Computed values

crystal & space group & functional & heat of formation [eV per atom] \\
\hline
Sb2O(SO4)2 & P41212 & r2SCAN+rVV10 & -1.5 \\
MnSc₂O₄ & Imma, orthorhombic & DFT (r2SCAN) & -3.2 \\